Calculated properties

the wurtzite polymorph of GaN with P substituting for 2.08 of every 100 anions (supercell of Ga48PN47, σij = 0 for all components) was studied in DFT-LDA (remark: not checked against measurements), where its lattice constant a equals 3.166 Å and its lattice constant c equals 5.164 Å.
Within r2SCAN meta-GGA, Ca-Zr co-doped h-BN-like AlN (8.33% Ca, 8.33% Zr of cation sites), constrained to be planar (0% biaxial strain relative to the wurtzite phase's (0001) plane, one Al40Ca4Zr4N48 SQS cell) (remark: not checked against measurements) is found to have a lattice constant a of 3.211 Å and a lattice constant c of 4.580 Å.